First-principles data

[r²SCAN on r²SCAN+rVV10 geometries] hydroxylated monoclinic HfO2(-111), with 2.3 terminal OH and 2.3 bridging OH per nm², Hf atom (in Br2HHfO; bonded to O and 2 Br, and to 3 O of the surface) of the adsorbed product of the step O-HfBr3* + H2O → O-HfBr2(OH)* + HBr (earlier: HfBr4 binds at O-H and loses Br as HBr), coverage 0.76 per nm² (remark: the product may have lower forms): Bader effective charge of hafnium in the ground state = 2.54 e, QTAIM charge of Hf in the presence of the core hole, including the hole's charge = 2.62 e, extra electrons in the adsorbate's Bader volumes with the core hole relative to the ground state (overestimate of charge transfer) = 0.49
[rev-vdW-DF2//r²SCAN+rVV10] EtSH adsorbed on amorphous SiO2 with 4.1 F per nm², coverage 0.69 per nm², intact (remark: not checked against measurements; one small patch, and a learned potential made the glass; the surface is metastable, as it has a lower form): ΔE_ads (negative means binding) = -0.41 eV